DFT results

Mo3 N4 Zr1 (P-3m1)
functional: SevenNet-0 (machine-learned potential)
bulk modulus: 337 GPa

As1 Ga1 In1 P1 (R3m), -0.75% equibiaxial strain in (0001)
functional: PBE0@PBE
calculated band gap: 1.49 eV

O4 Si1 Sn1 (F-43m)
functional: MACE-MPA-0+D3(BJ) (machine-learned potential)
remark: without LO-TO splitting
highest zone-center phonon frequency: 1045 cm-1

Ga1 In1 O7 Zn4 (P63/mmc)
functional: DFT (PBEsol)
remark: doubtful: it includes the strain energy of another functional's geometry
formation energy: -1.57 eV/atom

Ag1 Cl1 (P63mc)
functional: DFT (PBEsol)
lowest optical phonon at the zone centre (negative if imaginary): 14.42 cm⁻¹

CaZrO3 (R-3)
functional: rigid-ion Morse (force field)
elastic Debye temperature: 522.5 K

Al2 Co2 Pt1 (I4/mmm), using the Co2CuAl2 cell parameters
functional: LAK
net magnetic moment: 0.61 μB/atom

B2 Fe1 Hf2 Rh5 (P4/mbm)
functional: DFT (PBE)
largest spin moment on one atom: 3.060 μB

Al3 Ga1 O8 Zn2 (Cm), under biaxial strain of +2.4% in the (100) plane, other dimensions fixed
functional: DFT (LDA)
remark: doubtful
hole mass (harmonic mean over directions): 1.600 m_e

CsBiF4 (R-3m)
functional: DFT (r2SCAN)
remark: doubtful
mean electron effective mass: 1.26 m_e

Sr2ZrNbO6 (I4/m), +2.4% biaxial strain in the (100) plane
functional: DFT (PBEsol)
density of states within about 0.2 eV of the Fermi level: 0.253 states/eV per atom

rh-In2O3, +2% equibiaxial strain in (0001)
functional: DFT (PBEsol)
remark: doubtful
energy relative to the unstrained cell: 9.472 meV/atom